Bi on Ta's site in amorphous Ru37Ta37N26 (mean over sites) was studied in r2SCAN (remark: not checked against measurements; a learned potential made the glass; only 2 sites gave a value; sites were chosen for an easy hop of the host's atom), where its barrier to hop into a neighbouring Ta vacancy equals 0.77 eV. Within r2SCAN, Be on Ta's site in amorphous Ta50Si20N30 (mean over sites) (remark: not checked against measurements; a learned potential made the glass; some hops end in hardly any well; sites were chosen for an easy hop of the host's atom) is found to have a barrier to hop into a neighbouring Ta vacancy of 0.77 eV.